Computed values

With HISS, we obtain for a nearest-neighbor Naᵢ–Pt(Si) pair in diamond cubic Si (net magnetization 1 μB (q = +2), 0 μB (q = +1)) (remark: the spin is unsure; the pair isn't bound at some charges; such values missed their lab check) a vertical emission energy if radiative (electron capture at charge +2) of 1.16 eV and a vertical photoionization energy (hole release from charge +2) of 0.26 eV.
Calculations on a Ga atom (neighbours O at 1.80, 1.85 and 1.87 Å; nearest metal Zn at 2.78 Å; 1.67 Å from the defect) with the most spin in its sphere at an O vacancy (charge +1; the missing O was bonded to 2 In and 1 Ga; nearest metals Ga at 1.7 Å, In at 2.2 Å, In at 2.4 Å, Ga at 3.2 Å and Zn at 3.4 Å) in a-In–Ga–Zn–O with cation ratio In:Ga:Zn = 3:1:2 with LAK on r2SCAN geometries (remark: not checked against measurements; a learned potential made the glass; it may ionize in a larger cell; the isotropic part lacks core polarization; this form is never the stable one in HSE06) yield an isotropic ⁶⁹Ga hyperfine coupling of 1267 MHz, a principal ⁶⁹Ga hyperfine value (smallest in size) of 1202 MHz, a principal ⁶⁹Ga hyperfine value (middle in size) of 1205 MHz and a principal ⁶⁹Ga hyperfine value (largest in size) of 1393 MHz.